Calculated properties

| crystal | case | theory | remark | O 1s binding energy shift in the initial-state approximation, relative to the O mean in the pristine film [eV] | ΔEB(O 1s, initial state) with respect to the same site in the defect-free cell [eV] |
|---|---|---|---|---|---|
| amorphous InGaZnO4 with a low mass density of 5.24 g cm⁻³ | O atom (bonded to 2 In and 2 Zn; 2.63 Å from the defect) at interstitial H (charge +1; as a hydroxyl; nearest metals Zn at 2.4 Å, Zn at 2.4 Å, In at 2.7 Å, In at 2.7 Å and In at 2.7 Å) | DFT-r2SCAN | not checked against measurements; a learned potential made the glass; without the cell's charged background, about 0.2 eV higher per unit of positive charge; with the core hole its sign may differ | -0.15 | 0.30 |